Computed values

Within BEEF-vdW, Nb$_2$CuNaS$_4$ in R$\bar{3}$m is found to have a mass per unit volume of 4.55 g/cm³.